First-principles data

r²SCAN gives Zn$_2$Rh$_3$Hf$_2$ (C2/m) a mean atomic volume of 16.0 Å3/atom. r²SCAN predicts that La$_3$Ge$_4$ (Immm) has a bare plasma frequency ω$_{pl}$ of 2.86 eV, an rms electron group velocity at E$_F$ of 4.11 ×10⁵ m/s, a resistivity–mean free path product (ρλ) of 27.2 ×10⁻¹⁶ Ω m², a min. plasma freq. of 2.21 eV, a highest plasma frequency ω$_p$ in any direction of 3.75 eV and a resistivity–mean free path product along the best axis of 15.5 ×10⁻¹⁶ Ω m². r²SCAN gives AlAu$_2$MgBa (I-4m2) an optical reflectivity R at 450 nm of 59 %, an optical reflectivity R at 550 nm of 65 %, an optical reflectivity R at 633 nm of 70 % and an optical reflectivity R at 650 nm of 69 %. r²SCAN+rVV10 predicts that PaBa$_2$Cs$_3$S$_6$ (C2/m) has an E$_{form}$ of -2.00 eV/atom. r²SCAN gives Al$_8$Y$_3$La (P3m1) an Al 3p orbital occupancy per atom of 2.2 and a normalized first moment of the occupied Al 3p projected density of states about E$_F$ of -3.00 eV. r²SCAN predicts that Zr$_5$Mg (P4/mmm) has a Zr 4d orbital occupancy per atom of 3.2 and a normalized first moment of the occupied Zr 4d projected density of states about E$_F$ of -1.40 eV. r²SCAN gives NbCrMnGa (F-43m) an E$_{form}$ of -0.12 eV/atom. r²SCAN gives Ca$_3$BN$_3$ (P6$_3$/m) an energy separation between the two highest valence bands of 0.15 eV.